Computed values

Crystal	Case	Functional	Remark	Occupied KS defect state energy referenced to the conduction-band minimum in the -1 charge state, as OH beside two trapped electrons [eV]
hydrogen interstitial (H_i) in amorphous In-Si oxide with In:Si = 14:1	avg. over sites	DD-PBE0	a learned potential made the glass; not checked against measurements; leaves out levels buried in the valence band, so may be too shallow; some of its traps are shallow in r2SCAN, and may ionise in a larger cell	-1.21